Calculated properties

low-density a-InGaZnO4 (ρ = 5.24 g/cm³), Zn atom (bonded to 4 O; 3.20 Å from the defect) at an O vacancy (charge +2; the missing O was bonded to 1 In, 1 Ga and 1 Zn; nearest metals In at 2.2 Å, Zn at 2.7 Å, Ga at 2.8 Å, Zn at 3.0 Å and Zn at 3.2 Å) by r²SCAN (remark: such values missed their lab check; a learned potential made the glass) -> ⁶⁷Zn C_Q 21.0 MHz, quadrupolar asymmetry parameter η_Q 0.59